First-principles data

amorphous HfO2 with 6.7 OH per nm², H2 adsorbed on a full inhibitor layer of acetic acid (bound by AcOH + OH* → C2H3O2* + H2O; 6.7 per nm²), 1.19 nm² cell / r2SCAN+rVV10 (remark: one patch of a glass that a learned potential made) / change in surface dipole moment per simulation cell upon adsorption (positive when its positive end faces outward) -0.01 e Å / ZPE correction to the adsorption energy 0.05 eV / entropy of adsorption in the harmonic approximation at 250 °C and 1 bar -68 J/(mol K)
bare Cu(111), tricarbonyl(cycloheptatriene)molybdenum adsorbed, 0.88 nm² cell / r2SCAN+rVV10 (remark: the adsorbed molecule has a nearly broken bond) / change in surface dipole moment per simulation cell upon adsorption (positive when its positive end faces outward) 0.37 e Å / change in work function upon adsorption -0.75 eV / ZPE correction to the adsorption energy -0.09 eV / entropy of adsorption in the harmonic approximation at 250 °C and 1 bar -201 J/(mol K)
methyl-terminated amorphous SiO2 with residual OH (2.8 Si-CH3 and 1.4 OH per nm²), a model of SiOCH, H2 adsorbed on a full inhibitor layer of octylphosphonic acid (bound by OctPO3H2 + OH* → PC8H18O3* + H2O; 0.7 per nm²), 1.45 nm² supercell / r2SCAN+rVV10 (remark: one patch of a glass that a learned potential made; the slab may have a lower form) / change in surface dipole moment per simulation cell upon adsorption (positive when its positive end faces outward) 0.03 e Å / ZPE correction to the adsorption energy 0.05 eV / entropy of adsorption in the harmonic approximation at 250 °C and 1 bar -74 J/(mol K)
silicon (100) surface, 2×1 dimer reconstruction, with one chlorine atom on each dimer atom, HfCl4 adsorbed, 1.18 nm² supercell / r2SCAN+rVV10 / change in surface dipole moment per simulation cell upon adsorption (positive when its positive end faces outward) -0.08 e Å / ZPE correction to the adsorption energy 0.01 eV / entropy of adsorption in the harmonic approximation at 250 °C and 1 bar -157 J/(mol K)
β-Si3N4(0001) functionalized with Si-H (6.0 nm⁻²) and NH (6.0 nm⁻²), HfCl4 adsorbed, 1.50 nm² supercell / r2SCAN+rVV10 / change in surface dipole moment per simulation cell upon adsorption (positive when its positive end faces outward) -0.42 e Å / ZPE correction to the adsorption energy 0.00 eV / entropy of adsorption in the harmonic approximation at 250 °C and 1 bar -162 J/(mol K)
bare TiN(100), H2 adsorbed on a full inhibitor layer of hexamethyldisilazane (bound by SiMe3(NHSiMe3) → Si2C6H18N* + ½ H2; 1.7 per nm²), 1.78 nm² cell / r2SCAN+rVV10 / change in surface dipole moment per simulation cell upon adsorption (positive when its positive end faces outward) 0.00 e Å / change in work function upon adsorption -0.01 eV / ZPE correction to the adsorption energy 0.02 eV / entropy of adsorption in the harmonic approximation at 250 °C and 1 bar -42 J/(mol K)
bare W(110) surface, chlorotrimethylsilane adsorbed, 1.13 nm² supercell / r2SCAN+rVV10 / change in surface dipole moment per simulation cell upon adsorption (positive when its positive end faces outward) 0.76 e Å / change in work function upon adsorption -1.22 eV / ZPE correction to the adsorption energy -0.01 eV / entropy of adsorption in the harmonic approximation at 250 °C and 1 bar -149 J/(mol K)
wurtzite CoO(0001) with 5.7 bridging OH per nm² (a model of cobalt's native oxide), H2 adsorbed on a full inhibitor layer of acetylacetone (enol) (bound by Hacac + OH* → C5H7O2* + H2O; 2.8 per nm²), 1.40 nm² cell / r2SCAN+rVV10 / change in surface dipole moment per simulation cell upon adsorption (positive when its positive end faces outward) 0.00 e Å / ZPE correction to the adsorption energy 0.07 eV / entropy of adsorption in the harmonic approximation at 250 °C and 1 bar -85 J/(mol K)
bare Ru(0001), tetrakis(dimethylamido)hafnium adsorbed, 1.01 nm² cell / r2SCAN+rVV10 (remark: crowded by its periodic images) / change in surface dipole moment per simulation cell upon adsorption (positive when its positive end faces outward) 1.05 e Å / change in work function upon adsorption -1.93 eV / ZPE correction to the adsorption energy 0.03 eV / entropy of adsorption in the harmonic approximation at 250 °C and 1 bar -302 J/(mol K)
a-WO3 with 4.1 OH/nm² (W native oxide model), dichlorobis(cyclopentadienyl)hafnium adsorbed, 1.46 nm² supercell / r2SCAN+rVV10 (remark: one patch of a glass that a learned potential made) / change in surface dipole moment per simulation cell upon adsorption (positive when its positive end faces outward) 0.94 e Å / ZPE correction to the adsorption energy 0.01 eV / entropy of adsorption in the harmonic approximation at 250 °C and 1 bar -192 J/(mol K)
amorphous Al2O3 film surface with an areal OH density of 7.2/nm², bis(cyclopentadienyl)dimethylhafnium adsorbed, 1.11 nm² supercell / r2SCAN+rVV10 (remark: includes a surface proton's move; one patch of a glass that a learned potential made; the slab has a lower form) / change in surface dipole moment per simulation cell upon adsorption (positive when its positive end faces outward) -0.20 e Å / ZPE correction to the adsorption energy 0.13 eV / entropy of adsorption in the harmonic approximation at 250 °C and 1 bar -227 J/(mol K)
bare Mo(110), H2 adsorbed on a full inhibitor layer of acetylacetone (enol) (bound by Hacac → C5H7O2* + ½ H2; 3.3 per nm²), 1.54 nm² cell / r2SCAN+rVV10 / change in surface dipole moment per simulation cell upon adsorption (positive when its positive end faces outward) 0.00 e Å / change in work function upon adsorption -0.01 eV / ZPE correction to the adsorption energy 0.03 eV / entropy of adsorption in the harmonic approximation at 250 °C and 1 bar -54 J/(mol K)
Cu2O(100) with 5.6 bridging OH per nm² (a model of copper's native oxide), tetrakis(dimethylamido)titanium adsorbed, 1.43 nm² cell / r2SCAN+rVV10 / change in surface dipole moment per simulation cell upon adsorption (positive when its positive end faces outward) 0.33 e Å / ZPE correction to the adsorption energy 0.02 eV / entropy of adsorption in the harmonic approximation at 250 °C and 1 bar -209 J/(mol K)
germanium (100) surface, 2×1 dimer reconstruction, with one hydrogen atom on each dimer atom, GeH4 adsorbed, 1.28 nm² supercell / r2SCAN+rVV10 / change in surface dipole moment per simulation cell upon adsorption (positive when its positive end faces outward) 0.01 e Å / ZPE correction to the adsorption energy 0.03 eV / entropy of adsorption in the harmonic approximation at 250 °C and 1 bar -111 J/(mol K)
AlN(0001) with 75% of the surface Al atoms bearing NH2 and 25% bearing NH3, MoCl5 adsorbed, 1.00 nm² supercell / r2SCAN+rVV10 (remark: includes a surface proton's move; the polar slab has an unscreened field) / change in surface dipole moment per simulation cell upon adsorption (positive when its positive end faces outward) -2.13 e Å / ZPE correction to the adsorption energy 0.12 eV / entropy of adsorption in the harmonic approximation at 250 °C and 1 bar -222 J/(mol K)
4H-SiC(0001), with one H on each top Si atom, butanethiol adsorbed, 0.98 nm² cell / r2SCAN+rVV10 (remark: on the hexagonally stacked one of this polytype's two terraces) / change in surface dipole moment per simulation cell upon adsorption (positive when its positive end faces outward) -0.09 e Å / ZPE correction to the adsorption energy 0.01 eV / entropy of adsorption in the harmonic approximation at 250 °C and 1 bar -159 J/(mol K)